* hexagonal lithium peroxide: PBEsol static dielectric constant 9
* cubic perovskite CsCaF3 in Pm-3m: PBEsol static dielectric constant 10
* WMoS4 in P-6m2, +3% biaxial strain in the (0001) plane, other dimensions held: PBE+D3(BJ) (remark: doubtful) static dielectric constant 13
* β-germanium(IV) nitride: PBEsol static dielectric constant 10; vs observed: Ge3N4 (phase not stated): static permittivity 6.5 (film)
* LuGaAl2O6 in R3: PBE static dielectric constant 15
* MgCdGa4O8 in F-43m: PBE static dielectric constant 11
* Cs2IBr in R-3m: r2SCAN static dielectric constant 5
* scandium gallium nitride (ScGaN₂) in R3̄m, under biaxial strain of +1% in the (101̄0) plane, other dimensions fixed: PBE static dielectric constant 62
* Li2ClBr in P3m1, -1% biaxial strain in the (0001) plane: PBEsol static dielectric constant 5
* BaSrHfTiO₆ in Pmm2: LDA static dielectric constant 58
* barium calcium molybdenum oxide (Ba₂CaMoO₆) in I4/m: LDA static dielectric constant 28
* otavite (cadmium carbonate): PBEsol+D3(BJ)-ATM static dielectric constant 10
* CaSe (calcium selenide) in Fm3̄m: LDA static dielectric constant 12; vs observed: static permittivity 7.8
* sodium indium sulfide (NaInS₂) in Pna2₁: PBEsol static dielectric constant 7
* Ca₂PCl in P3m1: PBEsol static dielectric constant 10
* gallium scandium oxide (GaScO₃) in R32, fixed GaAlO₃ cell: PBEsol static dielectric constant 13
* β-tellurium trioxide, (0001) plane strained biaxially by -4.5%: PBEsol (remark: doubtful) static dielectric constant 14
* rocksalt cesium bromide: PBEsol static dielectric constant 6; vs observed: CsBr (Pm-3m): static permittivity 6.51 (298 K, at 2 MHz)
* Al₄P₂AsSb in Pmm2, uniaxial [100] strain of +1%: PBE (remark: doubtful) static dielectric constant 12
* Ga₂AlPAs₂ in I4̄m2: PBEsol (remark: doubtful) static dielectric constant 13
* barium zirconium lead oxide (Ba₂ZrPbO₆) in I4/m, (001) plane strained biaxially by +1.6%: PBEsol static dielectric constant 40
* K₂TeO₃ (potassium tellurite) in P3̄: PBEsol static dielectric constant 7
* rhombohedral perovskite potassium niobium oxide: PBE static dielectric constant 28; vs observed: KNbO3 (Amm2): static permittivity 1000 (component associated with r42)
* KO3Br in R3m, +1.5% shear strain between [0001] and [11-20]: PBEsol static dielectric constant 7; vs observed: unstrained KO3Br (R3m): static permittivity 7.3 (298 K, at 2 MHz)